{"compound": "trigonal CoMn", "space_group": "P3m1", "system": "biaxial ε∥ = -2.4%, (10-10) plane", "method": "PBEsol", "mean atomic volume [Å³/atom]": 9.9}
{"compound": "rhombohedral In2Al5As4Bi3", "space_group": "R3m", "method": "PBEsol", "mean atomic volume [Å³/atom]": 28.1}
{"compound": "rhombohedral AcCd2BiO6", "space_group": "R3", "system": "40% unlike-species pairs, R3 ordering", "method": "MACE-MPA-0 (machine-learned potential)", "mean atomic volume [Å³/atom]": 15.8}
{"compound": "orthorhombic Hf6Co4Cu5Au", "space_group": "Amm2", "method": "CHGNet 0.3.0 (machine-learned potential)", "mean atomic volume [Å³/atom]": 15.9}